Task: estimate the r2SCAN result for rhombohedral Ta2SiC (R-3m).
Answer: resistivity times mean free path, ρλ (in the basal plane) 6.762 10⁻¹⁶ Ω m² and resistivity times mean free path, ρλ (along c) 8.769 10⁻¹⁶ Ω m²

Q: What does PBEsol give for tetragonal MoPt (P4/mmm)?
A: The resistivity times mean free path, ρλ (in the basal plane) is 5.860 10⁻¹⁶ Ω m² and the resistivity times mean free path, ρλ (along c) is 8.441 10⁻¹⁶ Ω m².

Task: estimate the PBEsol result for tetragonal CdAg (P4/nmm).
Answer: resistivity times mean free path, ρλ (in the basal plane) 8.878 10⁻¹⁶ Ω m² and resistivity times mean free path, ρλ (along c) 10.27 10⁻¹⁶ Ω m²

Task: estimate the r2SCAN result for Ta2Nb (I4/mmm).
Answer: resistivity times mean free path, ρλ (in the basal plane) 4.237 10⁻¹⁶ Ω m² and resistivity times mean free path, ρλ (along c) 5.513 10⁻¹⁶ Ω m²

Q: What does PBEsol give for rhombohedral V2Ag2C (R-3m)?
A: The resistivity times mean free path, ρλ (in the basal plane) is 10.58 10⁻¹⁶ Ω m², the resistivity times mean free path, ρλ (along c) is 15.04 10⁻¹⁶ Ω m², the Poisson's ratio (Hill average) is 0.324, the longitudinal speed of sound in a polycrystal is 5.310 km/s, the transverse speed of sound in a polycrystal is 2.711 km/s and the elastic Debye temperature is 383.1 K.

Task: estimate the PBEsol result for tetragonal AlZr (P4/nmm).
Answer: resistivity times mean free path, ρλ (in the basal plane) 7.558 10⁻¹⁶ Ω m² and resistivity times mean free path, ρλ (along c) 19.99 10⁻¹⁶ Ω m²

Task: estimate the PBEsol result for rhombohedral La2SbSe (R-3m) (fixed La2AsSe cell).
Answer: resistivity times mean free path, ρλ (in the basal plane) 21.38 10⁻¹⁶ Ω m² and resistivity times mean free path, ρλ (along c) 17.96 10⁻¹⁶ Ω m²

Task: estimate the r2SCAN result for TaAgZn2 (P4mm).
Answer: resistivity times mean free path, ρλ (in the basal plane) 11.35 10⁻¹⁶ Ω m² and resistivity times mean free path, ρλ (along c) 21.12 10⁻¹⁶ Ω m²

Task: estimate the PBEsol result for tetragonal NiZnAl (P4_2/mmc).
Answer: resistivity times mean free path, ρλ (in the basal plane) 8.759 10⁻¹⁶ Ω m², resistivity times mean free path, ρλ (along c) 13.69 10⁻¹⁶ Ω m², Poisson's ratio (Hill average) 0.279, longitudinal speed of sound in a polycrystal 5.957 km/s, transverse speed of sound in a polycrystal 3.298 km/s and elastic Debye temperature 447.9 K

Task: estimate the PBEsol result for TiAlC2 (P3m1) (on the lattice of WAlC2) (remark: doubtful: two programs disagree under PBEsol).
Answer: resistivity times mean free path, ρλ (in the basal plane) 16.29 10⁻¹⁶ Ω m² and resistivity times mean free path, ρλ (along c) 10.43 10⁻¹⁶ Ω m²

Q: What does PBEsol give for tetragonal BaMg2AgAu (I4mm)?
A: The resistivity times mean free path, ρλ (in the basal plane) is 14.59 10⁻¹⁶ Ω m², the resistivity times mean free path, ρλ (along c) is 18.00 10⁻¹⁶ Ω m², the Poisson's ratio (Hill average) is 0.335, the longitudinal speed of sound in a polycrystal is 3.248 km/s, the transverse speed of sound in a polycrystal is 1.617 km/s and the elastic Debye temperature is 184.7 K.

Q: What does PBEsol give for Ba2SrIn2 (P-3m1)?
A: The resistivity times mean free path, ρλ (in the basal plane) is 42.10 10⁻¹⁶ Ω m², the resistivity times mean free path, ρλ (along c) is 43.44 10⁻¹⁶ Ω m², the Poisson's ratio (Hill average) is 0.312, the longitudinal speed of sound in a polycrystal is 2.433 km/s, the transverse speed of sound in a polycrystal is 1.272 km/s and the elastic Debye temperature is 123.3 K.

Task: estimate the PBEsol result for tetragonal Mg2WPt3 (P4/mmm).
Answer: resistivity times mean free path, ρλ (in the basal plane) 10.79 10⁻¹⁶ Ω m², resistivity times mean free path, ρλ (along c) 17.91 10⁻¹⁶ Ω m², Poisson's ratio (Hill average) 0.269, longitudinal speed of sound in a polycrystal 4.548 km/s, transverse speed of sound in a polycrystal 2.556 km/s and elastic Debye temperature 341.1 K

Q: What does BEEF-vdW give for rhombohedral Lu2NO (R-3m)?
A: The resistivity times mean free path, ρλ (in the basal plane) is 11.59 10⁻¹⁶ Ω m² and the resistivity times mean free path, ρλ (along c) is 15.07 10⁻¹⁶ Ω m².

Q: What does PBEsol give for tetragonal YZrAs (P4/nmm)?
A: The resistivity times mean free path, ρλ (in the basal plane) is 10.32 10⁻¹⁶ Ω m², the resistivity times mean free path, ρλ (along c) is 32.08 10⁻¹⁶ Ω m², the Poisson's ratio (Hill average) is 0.282, the longitudinal speed of sound in a polycrystal is 5.086 km/s, the transverse speed of sound in a polycrystal is 2.801 km/s and the elastic Debye temperature is 333.6 K.

Task: estimate the PBEsol result for trigonal CuInSb (P3m1) (fixed AuInSb cell).
Answer: resistivity times mean free path, ρλ (in the basal plane) 10.14 10⁻¹⁶ Ω m² and resistivity times mean free path, ρλ (along c) 10.05 10⁻¹⁶ Ω m²